First-principles data

PBE gives the Os(0001) surface under +2% strain at 38 °C and 100 Pa (remark: counted from water less hydrogen) an energy of O* of -0.21 eV.